Computed values

| compound | space group | functional | electrons per atom (filled shells, Zr 4d) | band centre from the Fermi level (filled shells, Zr 4d) [eV] | electrons per atom (filled shells, Ta 5d) | band centre from the Fermi level (filled shells, Ta 5d) [eV] | electrons per atom (filled shells, Ru 4d) | band centre from the Fermi level (filled shells, Ru 4d) [eV] |
|---|---|---|---|---|---|---|---|---|
| Ru4TaZr5 | P4/mmm | r2SCAN | 2.9 | -2.56 | 4.0 | -1.53 | 7.4 | -2.67 |